Simulation summary

r2SCAN meta-GGA gives an O atom (bonded to 2 In and 2 Zn; 3.16 Å from the defect) at an O vacancy holding one H (charge +1; as H on metal; the missing O was bonded to 1 In, 1 Ga and 1 Zn; nearest metals Ga at 2.0 Å, In at 2.1 Å, Zn at 2.7 Å, In at 3.1 Å and Ga at 3.4 Å) in a-InGaZnO4 (cooling rate 270 K/ps) (remark: such values missed their lab check; a learned potential made the glass; the sign means little, as η is near 1) a ¹⁷O QCC (C_Q) of 2.18 MHz and an asymmetry parameter of the nuclear quadrupole interaction of 0.94.